Computed values

Within r2SCAN+rVV10, the reaction Ru(dmbd)(CO)2* + H2 → Ru(dmbd)(CO)(H2)* + CO on Si(100)-(2×1), with one H on each dimer atom, carrying the product of Ru(dmbd)(CO)3 → Ru(dmbd)(CO)2* + CO (1.18 nm² cell) (remark: other bonds change too) is found to have a d(Ru–H) of the new bond in the product of 1.82 Å.